[DD-PBE0] F_i in a-InGaZnO4 (quench rate 270 K/ps) (remark: a learned potential made the glass; not checked against measurements; a lower hop is often missed; one hop doesn't show how mobile it is): standard deviation over sites of the lowest single-hop barrier (charge -1, F moves to another place) = 0.55 eV
[HSE06 (relaxed in HSE06)] hydrogen interstitial (H_i) in a-In-Al-Zn-O with In:Al:Zn = 3:1:2 (remark: a learned potential made the glass; not checked against measurements): standard deviation over sites of the lowest single-hop barrier (charge +1, the proton moves to another O) = 0.31 eV
[r2SCAN] fluorine interstitial (F_i) in a-In-Ga-Zn-O with In:Ga:Zn = 3:2:1 (remark: a learned potential made the glass; not checked against measurements; a lower hop is often missed; one hop doesn't show how mobile it is): standard deviation over sites of the lowest single-hop barrier (charge -1, F moves to another place) = 0.33 eV
[HSE06 (relaxed in HSE06)] hydrogen interstitial defect in a-In-Sn-O, In/Sn = 5/1 (remark: a learned potential made the glass; not checked against measurements): standard deviation over sites of the lowest single-hop barrier (charge +1, the proton moves to another O) = 0.17 eV
[DD-PBE0] interstitial H in amorphous In-Sc oxide (In:Sc = 5:1) (remark: a learned potential made the glass; not checked against measurements; in r2SCAN it would probably ionise first at some sites): standard deviation over sites of the lowest single-hop barrier (charge -1, H moves among the metals) = 0.35 eV
[r2SCAN] H substituting for O (H_O) in amorphous In2O3 simulated with 150-atom cells (remark: a learned potential made the glass; not checked against measurements; in r2SCAN it would probably ionise first at most sites): standard deviation over sites of the lowest single-hop barrier (charge +1, H moves among the metals) = 0.51 eV
[DD-PBE0] single hydrogen atom at an oxygen vacancy site in amorphous In-Hf-Zn oxide, cation ratio In:Hf:Zn = 3:1:2 (remark: a learned potential made the glass; not checked against measurements): standard deviation over sites of the lowest single-hop barrier (charge +1, from H on metal to a hydroxyl) = 0.29 eV, standard deviation over sites of the lowest single-hop barrier (charge +1, H moves among the metals) = 0.52 eV
[r2SCAN] fluorine interstitial defect in a-In-Zn-O, In/Zn = 1/3 (remark: a learned potential made the glass; not checked against measurements; a lower hop is often missed; one hop doesn't show how mobile it is): standard deviation over sites of the lowest single-hop barrier (charge -1, F moves to another place) = 0.36 eV
[HISS] an O vacancy in amorphous In-Ta oxide (In:Ta = 5:1) (remark: a learned potential made the glass; not checked against measurements): standard deviation over sites of the lowest single-hop barrier (charge +2, the vacancy moves) = 0.45 eV
[HSE06 (relaxed in HSE06)] hydrogen interstitial (H_i) in a-In-Si-Zn-O with In:Si:Zn = 3:1:2 (remark: a learned potential made the glass; not checked against measurements): standard deviation over sites of the lowest single-hop barrier (charge +1, the proton moves to another O) = 0.24 eV
[r2SCAN] missing oxygen atom in amorphous In-Ga-Sn oxide with In, Ga and Sn in the atomic ratio 1:1:1 (remark: a learned potential made the glass; not checked against measurements): standard deviation over sites of the lowest single-hop barrier (charge +2, the vacancy moves) = 0.40 eV
[HISS] oxygen interstitial (O_i) in a-In-Ga-Zn-O with In:Ga:Zn = 5:1:6 (remark: a learned potential made the glass; not checked against measurements; it may sooner change its charge at some sites; a lower hop is often missed): standard deviation over sites of the lowest single-hop barrier (charge -2, the spare oxide ion moves on) = 0.42 eV
[HSE06 (relaxed in HSE06)] chlorine interstitial defect in a-In-Zn-O, In/Zn = 1/1 (remark: a learned potential made the glass; not checked against measurements; a lower hop is often missed; one hop doesn't show how mobile it is): standard deviation over sites of the lowest single-hop barrier (charge -1, Cl moves to another place) = 0.69 eV
[DD-PBE0] V_O in a-In-Hf-O (In:Hf = 5:1) (remark: a learned potential made the glass; not checked against measurements; only 8 of 24 sites gave a value; in r2SCAN it would probably ionise first at most sites; a larger cell would probably lower r2SCAN's barrier at most sites): standard deviation over sites of the lowest single-hop barrier (charge 0, the vacancy moves) = 0.40 eV
[r2SCAN] interstitial O in amorphous In-Ga-Zn oxide (In:Ga:Zn = 4:2:3) (remark: a learned potential made the glass; not checked against measurements; it may sooner change its charge at most sites; a lower hop is often missed): standard deviation over sites of the lowest single-hop barrier (charge 0, the O-O bond passes to another pair of O) = 0.21 eV
[HISS] interstitial Cl in amorphous In-Zn oxide (In:Zn = 5:1) (remark: a learned potential made the glass; not checked against measurements; a lower hop is often missed; one hop doesn't show how mobile it is): standard deviation over sites of the lowest single-hop barrier (charge -1, Cl moves to another place) = 0.84 eV